| Compound | Case | Method | Remark | Ionization energy (IE) of the surface toward which the polarization points [eV] | Ionization energy of the negative polar surface [eV] | χ (P⁺ surface) [eV] | EA (negative polar face) [eV] | Calculated VBM–CBM gap (counting any surface states) [eV] |
|---|---|---|---|---|---|---|---|---|
| a free-standing (011) film of 8 cation layers cut from polar orthorhombic (Pca21) Hf0.5Zr0.5O2 | polar axis c, Hf and Zr in alternate planes, at -1.5% biaxial strain, bare | HSE06 on r²SCAN+rVV10 geometries | not checked against measurements; it may have no barrier to the lower form; only metastable; the k-mesh can miss a band edge | 5.01 | 7.19 | 1.47 | 3.64 | 3.54 |